At the PBEsol on HSE06 geometries level, a substitutional Co atom in α-germanium (at the measured lattice, charge -1, spin 1, about C3v symmetry) (remark: a mean over unlike nuclei or directions; sensitive to the k-mesh) shows a total cobalt spin population of 1.37 electrons and a total germanium spin population of 0.63 electrons.
At the DD-PBE0 on HSE06 geometries level, the complex formed by a substitutional In atom and interstitial Co in diamond cubic silicon (charge 0, spin 1, about C3v symmetry) shows a total cobalt spin population of 1.58 electrons, a total indium spin population of 0.07 electrons and a total silicon spin population of 0.34 electrons.
At the PBEsol on HSE06 geometries level, Co on Ti's site in rutile TiO2 (P42/mnm) (charge +1, spin 1, about C1 symmetry) (remark: this charge is never the stable one) shows a total cobalt spin population of 0.86 electrons, a total oxygen spin population of 1.20 electrons and a total titanium spin population of -0.06 electrons.
According to r²SCAN on HSE06 geometries, a Co atom occupying a Si lattice site in zinc blende GeSi (an ordered alloy, charge -1, spin 1, about Cs symmetry) has a total cobalt spin population of 1.89 electrons, a total germanium spin population of 0.01 electrons and a total silicon spin population of 0.10 electrons.
According to r²SCAN on HSE06 geometries, Co on Mg's site in MgO (Fm-3m) (charge -1, spin 1, about Oh symmetry) has a total cobalt spin population of 1.88 electrons, a total magnesium spin population of -0.01 electrons and a total oxygen spin population of 0.12 electrons.